{"formula": "Ti-Pt compound TiPt5", "sg": "P2/m, monoclinic", "xc": "r²SCAN", "V/N [Å³/atom]": 15}
{"formula": "Co2PdSe4", "sg": "C2/m", "xc": "PET-OMat-S (machine-learned potential)", "K0 [GPa]": 77}
{"formula": "Ag-Cu compound Ag6Cu", "sg": "R-3m, rhombohedral", "case": "(11-20) slab, slab thickness = 7.1 Å", "xc": "PET-MAD-S 1.6 (machine-learned potential)", "surface energy σ [J m-2]": 1.1}
{"formula": "Ta8Ag", "sg": "I4/mmm", "case": "(110) surface, 13.6 Å film", "xc": "GGA-PBEsol", "DOS near EF (about ±0.2 eV) [states/eV per atom]": 1.058}
{"formula": "AuGaSe2 (gold gallium selenide)", "sg": "Pna21, orthorhombic", "case": "(100) slab, slab thickness = 10.1 Å", "xc": "optB86b-vdW", "electron affinity χ [eV]": 4.8}
{"formula": "IrSbAs (010) surface", "sg": "P21/c, monoclinic", "case": "slab thickness = 9.5 Å", "xc": "HSEsol", "calculated band-gap energy [eV]": 0.0, "experimental value": "bulk IrSbAs (phase not stated): band gap = 0.4 eV (ceramic, thermal gap, approximate, from data up to 800 K, resistivity vs temperature)"}
{"formula": "ZrCoPt2", "sg": "P4/mmm", "case": "neutral Co vacancy, 32-atom cell", "xc": "GGA-PBEsol", "DOS near EF (about ±0.4 eV) [states/eV per atom]": 0.586, "degree of spin polarisation around EF [%]": -49.60, "M_tot per cell [μ_B]": 5.148, "largest local magnetic moment (spin contribution) [μ_B]": 0.857}
{"formula": "CuGaW2O8 (copper gallium tungsten oxide)", "sg": "C2/c, monoclinic", "case": "neutral vacant copper site (Va_{Cu}), cell size N_atoms = 48", "xc": "SOGGA", "M_tot per cell [μ_B]": 1, "largest local magnetic moment (spin contribution) [μ_B]": 0.279}
{"formula": "Sc6AlN7", "sg": "R-3", "case": "O substituting for N (next to 6 Sc), 1 in 14", "xc": "HSE", "calculated widest band gap in the vicinity of the Fermi level [eV]": 1.299, "calculated E_LUMO − E_HOMO [eV]": 0.000}
{"formula": "CsAgCl3 (cesium silver chloride)", "sg": "I4/mmm, tetragonal", "xc": "r²SCAN-L", "remark": "doubtful", "DOS near EF (about ±0.4 eV) [states/eV per atom]": 0.241}
{"formula": "Hf3NbAl2C2 (hafnium niobium aluminum carbide)", "sg": "P3m1, trigonal", "case": "substitutional germanium impurity at the aluminum site (Ge_{Al}) (next to 6 Al, 3 Hf and 3 Nb), 1 of 8 replaced", "xc": "MS-B86bl", "DOS near EF (about ±0.4 eV) [states/eV per atom]": 0.308}
{"formula": "Sc-Rh compound ScRh4", "sg": "I4/m, tetragonal", "case": "(110) slab, slab thickness = 8.6 Å", "xc": "SCAN+rVV10", "work function [eV]": 4.8}